{"formula": "melt-quenched amorphous InGaZnO₄ (quench rate 270 K/ps)", "case": "O atom (neighbours Ga at 1.92 Å (which has 5 O), Zn at 1.94 Å (4 O), Zn at 2.08 Å (5 O), In at 2.36 Å (6 O)), defect-free, quenched sample 7, 1 eV broadening, energy scale calibrated to ZnO's measured peak", "xc": "r2SCAN with a full core hole", "remark": "not checked against measurements; a learned potential made the glass", "O K-edge XANES peak height (absolute cross section, peak 1 of 3) [Mb]": 1.10, "σ_peak (O K-edge, 2nd of 3 peaks) [Mb]": 0.72, "absolute height of the 3rd of 3 oxygen K-edge absorption peaks [Mb]": 0.66}
{"formula": "amorphous In-Ga oxide (In:Ga = 1:1)", "case": "O atom (of a hydroxyl; neighbours In at 2.11 Å (which has 5 O), In at 2.12 Å (6 O); H at 0.973 Å; 0.97 Å from the defect) at interstitial H (charge +1; as a hydroxyl; nearest metals In at 2.7 Å, In at 2.7 Å, In at 2.8 Å, Ga at 3.0 Å and Ga at 3.4 Å), 1 eV broadening, energy scale calibrated to ZnO's measured peak", "xc": "r2SCAN with half a core hole", "remark": "not checked against measurements; a learned potential made the glass", "O K-edge XANES peak height (absolute cross section, peak 1 of 2) [Mb]": 0.61, "σ_peak (O K-edge, 2nd of 2 peaks) [Mb]": 1.23}